According to r²SCAN, Ga3Zr2 in No. 43 has a mean energy for a set of vacant lattice sites of 2.00 eV.
According to the study of a defect (r2SCAN+rVV10, against HSE06's band edges), Br_{i} in CdHg2Te2Se in No. 36 has an E_form (mid-gap Fermi level, growth conditions favoring the defect) of 1.21 eV and an interstitial E_f at E_F = E_g/2 (elemental chemical potential) of 0.13 eV.